* (0001) Al0.25Ga0.75N capped with Al2O3, Ga atom (bonded to 3 N at 1.97 to 2.02 Å; 1.9 Å from the defect's centre; 3.4 Å into the Al0.25Ga0.75N from the interface at the Ga face (0001) of Al0.25Ga0.75N) at an N vacancy (charge 0; spin moment 1 μB; 4.0 Å into the Al0.25Ga0.75N from the interface at the Ga face (0001) of Al0.25Ga0.75N) in a stack: PBEsol ΔSCF on HSE06 geometries (remark: atoms' shifts narrowly missed their lab check; one small model of the interface; the glass has partly ordered) Ga 2p core-level shift in the initial-state approximation, with respect to the same atom in the absence of the defect 0.18 eV, final-state contribution to the Ga 2p core-level shift relative to the same atom without the defect -0.56 eV